DFT results

compound & symmetry & case & functional & remark & result \\
\hline
(2×1) Si0.5Ge0.5(100) with one hydrogen atom chemisorbed on each atom of the surface dimers & - & etch step (*Ge)(*Si)GeF2 + HF(g) → (*Ge)GeF3 + *SiH (HF breaking the Ge-Si back bond; once the site has reacted with 1 HF), at the Ge initially bonded to F at 1.75 and 1.77 Å, Si at 2.39 Å and Ge at 2.43 Å, breaking its 2.39 Å bond, 1.22 nm² cell & HSE06-D3(BJ)//r²SCAN+rVV10 & r2SCAN+rVV10 missed its lab check on barriers; one random arrangement of the alloy & Ea (from the adsorbed state) 2.07 eV; transition-state energy relative to the separated reactants 1.70 eV; reverse barrier 1.80 eV \\
silicon (100) surface in the 2×1 reconstruction with one chlorine atom bonded to each dimer atom & - & Al atom (bonded to H and 2 C, and to Cl of the surface) of intact adsorbed AlHMe2, adsorption density 0.85 nm⁻² & r²SCAN on r²SCAN+rVV10 geometries & at best metastable, as a reacted form is lower & Bader atomic charge q(Al) in the electronic ground state 2.23 e; Al Bader charge (core-hole state, incl. hole charge) 2.20 e; ΔN_Bader of the adsorbate (core-hole state minus ground state, overestimates charge transfer) 0.24 \\
free-standing (001) slab of polar orthorhombic (Pca21) ZrO2 with 6 cation layers & - & polarization along c, 1×2 surface cell, positive and negative polar surfaces bearing 2 OH⁻ and 2 H⁺ respectively, Zn-doped (1 on Zr sites, with 1 O vacancy, per 53 Å² cell), dopants in the surface cation layer on the negative side & r²SCAN on r²SCAN+rVV10 geometries & not checked against measurements & E_sol relative to wurtzite ZnO (taken up) and monoclinic ZrO2 (given off) -0.028 eV per Zn \\
α-cristobalite SiO2(101) with 4.9 single silanols per nm² & - & band of the antisymmetric N-C stretch of CH3 bonded to N (mixed with the rock of CH3 bonded to N; the lower in wavenumber of 2 such; one mode per cell) at the reacting site after the step O-H* + HfCp(NMe2)3 → O-Hf(NMe2)3* + CpH, 1.6 nm² cell & PBEsol & the product may have lower forms & average length of the stretching bonds 1.465 Å \\
bare ZrN(100) & - & ordered monolayer of the amine C4H11N (R-NH2 → RNH2*, R = butyl), 3.18 molecules per nm², 1 per cell & optB88-vdW on rev-vdW-DF2 geometries & not checked against measurements & monolayer formation energy per molecule from the uncoated substrate and the vapor (negative values favorable) -1.48 eV \\
ordered In0.25Al0.75P & P-43m & substitutional strontium on the indium site (Sr_In), atomically ordered alloy & r²SCAN with HSE06 band edges & a further charge may be stable; this method missed its lab check & highest thermodynamically stable charge state 2 e; lowest thermodynamically stable charge state -1 e \\
inverse spinel SnZn2O4 & P4_122 & substitutional ruthenium on the tin site (Ru_Sn) & HSE06 & less sure for a partly filled d or f shell; the host's gap may be too narrow & charge-state transition level (+1/0) referenced to the VBM 1.72 eV; charge-state transition level (+1/0) under the CBM 1.59 eV; charge-state transition level (0/-1) referenced to the VBM 3.06 eV; charge-state transition level (0/-1) under the CBM 0.25 eV \\
gas-phase abstraction from SiH2Cl2 by GeH3 to form SiH2Cl and GeH3Cl & - & - & PW6B95-D3(BJ)//ωB97X-D3(BJ) & - & enthalpy change from reactants to products at 298 K 50.0 kJ/mol \\
otherwise H-terminated Si(001)-(2×1) & - & reaction SiHCl3(g) → SiHCl2* + Cl* (dissociative adsorption; SiHCl2 goes to the P atom and Cl to the Si atom) at the two atoms of one dimer (bare Si and bare P), 2.36 nm² simulation cell & transition-state theory on HSE06-D3(BJ)//r²SCAN+rVV10 with a ωB97M-V cluster correction & r2SCAN+rVV10 missed its lab check on barriers & log₁₀ of the first-order rate constant for reaction from the adsorbed state, in s⁻¹, at 800 °C 8.3; log₁₀ of the first-order rate constant for reaction from the adsorbed state, in s⁻¹, at 1000 °C 8.8 \\
NH2 adsorbate on β-phase Si3N4(0001) with 6.0 Si-H and 6.0 NH nm⁻² & - & coverage 0.67 per nm², reacted: its N on 1 Si, H came loose from the slab, and in the surface 1 Si-H bond opened & r²SCAN+rVV10 & not checked against measurements; other products may be lower & reactive adsorption energy from the gas (negative if exothermic) -0.94 eV \\
monoclinic Ga2O3 & - & substitutional iron on the gallium site paired with substitutional nitrogen on the oxygen site (Fe_Ga–N_O), charge +1, spin 5/2, on the Ga site with 6 O at a mean 2.00 Å and the O site with 3 Ga at a mean 1.87 Å, about Cs symmetry, nucleus: Ga with 4 O at 1.83 to 1.86 Å, 3.34 Å from the atom with the most spin, mean of 2 alike & DD-PBE0 on HSE06 geometries & the isotropic part lacks core polarization & ⁶⁹Ga isotropic hyperfine coupling 6.03 MHz; ⁶⁹Ga anisotropic hyperfine parameter b (A∥ = a + 2b) 0.79 MHz \\
rutile (TiO2) & - & substitutional osmium on the titanium site (Os_Ti), overall spin moment 3 μB when the defect charge is +1, 2 μB when it is 0 & r2SCAN & depends on the cell's size; such values missed their lab check & relaxation energy in charge state +1, from the equilibrium geometry of charge state 0 0.83 eV; Huang–Rhys factor for lattice relaxation after the charge-state change 0 → +1, evaluated in charge state +1 19; ħΩ (charge +1, +1/0 configuration coordinate) 36 meV; ħΩ (charge 0, +1/0 configuration coordinate) 33 meV \\
BiSbTe3 & P2/m & substitutional gold on the bismuth site (Au_Bi), atomically ordered alloy & r²SCAN+rVV10 & - & Q_Bader(Au), q = -2 -0.26 e \\
ordered In0.5Al0.5P & P-4m2 & substitutional scandium on the indium site (Sc_In), chemical potentials referenced to the elemental phases & rev-vdW-DF2 with HSE06 band edges & not checked against measurements & midgap formation energy -1.25 eV; most stable charge state with the Fermi level at midgap 0.00 e \\
zinc-blende GaP & F-43m & Sn on P's site, charge +1, spin 1, about C3v symmetry, nucleus: Ga with 3 P at 2.35 Å and 1 Sn at 2.53 Å, 2.53 Å from the atom with the most spin & HSE06 & the ground state is unsure & spin-up minus spin-down electron count in the atom's Voronoi cell -0.003 electrons; s-orbital spin population in the atom's PAW sphere -0.007 electrons; PAW-sphere p spin population of the atom -0.014 electrons; d-orbital spin population in the atom's PAW sphere 0.011 electrons \\
hexagonal La2O3 & - & substitutional nitrogen on the oxygen site paired with substitutional nitrogen on the oxygen site (N_O–N_O), charge +2, spin 1, on the O site with 6 La at a mean 2.73 Å and the O site with 4 La at a mean 2.39 Å, about Cs symmetry, nucleus: N with 1 N at 1.26 Å and 6 La at 2.69 to 3.08 Å, part of the defect and with the most spin & r²SCAN on HSE06 geometries & in a test radical the isotropic part was over 25% off the all-electron value & ¹⁴N Fermi contact hyperfine constant 17.5 MHz; ¹⁴N dipolar HFCC A_dip (A∥ = A_iso + 2A_dip) -10.5 MHz \\
hydroxylated (0001) surface of wurtzite ZnO with 5.6 bridging OH groups per nm² & - & C atom (bonded to O and 2 C, and to O of the surface) of intact adsorbed hexafluoroacetylacetone (enol), adsorption density 0.92 nm⁻² & PBEsol ΔSCF on r²SCAN+rVV10 geometries & not checked against measurements; the slab has an unscreened polarization field; a bond of the surface opens & C 1s core-level shift vs. gas-phase hexafluoroacetylacetone (reference C bonded to O and 2 C, 1.31, 1.36 and 1.52 Å from its non-H neighbours) -2.81 eV \\
AlClI* → AlCl* + I* step on Al-terminated D0₂₃-ZrAl3(110) & - & - & rev-vdW-DF2 & - & d(Al–I) at the transition state for the bond being cleaved 3.03 Å; modulus of the imaginary harmonic frequency of the transition structure on a rigid slab 30 cm^-1; total net Bader charge of the adsorbed species in the TS geometry -0.76 e; ZPVE correction to the forward barrier height -0.01 eV \\
clean amorphous InGaZnO4 & - & surface Ga atom (bonded to 3 O, and to N of the adsorbate; 2.6 Å below the adsorbate-free surface's top heavy atom) beside the adsorbed product of the step Hf(NMe2)3* → Hf(NMe2)2* + NMe2* (earlier: Hf(NMe2)4 dissociates at its bond to NMe2), adsorption density 0.86 nm⁻² & PBEsol ΔSCF on r²SCAN+rVV10 geometries & its lab check passed, but had no case like this; one small patch, and a learned potential made the glass; its calibration, in a metal, may not carry over; the product may have lower forms & Ga 2p3/2 BE (vs. E_vac of the adsorbate-free surface, one-point calibration to experiment) 1123.00 eV \\
hydroxylated monoclinic HfO2(-111), with 2.3 terminal OH, 2.3 bridging OH and 2.3 H2O per nm² & - & Ti atom (in C9H21O3Ti; bonded to 3 O, and to 3 O of the surface) of the adsorbed product of the step O-H* + Ti(OiPr)4 → O-Ti(OiPr)3* + iPrOH, coverage 0.76 per nm² & r²SCAN+rVV10 & the product may have lower forms & Ti-O bond length (min) 1.80 Å; maximum bond distance r_max(Ti–O) 2.01 Å; shortest Ti(adsorbate)–O(surface) bond length 1.94 Å; max. Ti-O bond length (adsorbate-substrate) 2.38 Å; height relative to the topmost heavy atom of the surface before adsorption 0.4 Å \\
amorphous Ga-Zn mixed oxide with a molar Ga-to-Zn ratio of 5:1 & - & O atom (neighbours Ga at 1.87 Å (which has 4 O), Ga at 1.89 Å (4 O), Ga at 1.91 Å (4 O)), quenched, defect-free, sample ID 6, 1 eV broadening applied, energy calibrant: measured ZnO peak & r²SCAN with a full core hole & such values missed their lab check; a learned potential made the glass & oxygen K-edge XAS onset (0.25 Mb cross-section threshold) 533.28 eV; O K-edge XAS centroid (528–548 eV) 538.69 eV; 1st peak energy in O K-XANES (of 2 peaks) 535.1 eV; energy position of oxygen K-edge XANES peak 2 of 2 541.8 eV \\
ordered Hf0.5Zr0.5O2 & Pc & substitutional gallium on the hafnium site paired with substitutional tungsten on the hafnium site (Ga_Hf–W_Hf), polar orthorhombic phase, Hf and Zr in alternate (001) planes, charge -1, spin 1, about C1 symmetry, nucleus: Zr with 7 O at 2.02 to 2.31 Å, 3.41 Å from the atom with the most spin & r²SCAN on HSE06 geometries & not checked against measurements & CQ(⁹¹Zr) -25.2 MHz \\
hydroxylated m-ZrO2(-111) at a bridging OH coverage of 4.5 nm⁻² & - & surface Zr atom (bonded to 6 O, and to S of the adsorbate; 1.6 Å below the adsorbate-free surface's top heavy atom) beside intact adsorbed PhSH, adsorption density 0.75 nm⁻² & HSE06 ΔSCF on r²SCAN+rVV10 geometries & its lab check passed, but had no case like this; its calibration, in a metal, may not carry over; at best metastable, as a reacted form is lower; less sure for a transition metal in a compound & Zr 3d5/2 BE (vs. E_vac of the adsorbate-free surface, one-point calibration to experiment) 185.80 eV \\
tetragonal TiSrO3 & - & substitutional osmium on the titanium site (Os_Ti), overall spin moment 1 μB when the defect charge is -1, 0 μB when it is -2 & HISS & depends on the cell's size; may include a distortion of the host itself; this method missed its lab check & charge-state transition level (-1/-2) referenced to the VBM 3.79 eV; charge-state transition level (-1/-2) under the CBM 0.27 eV \\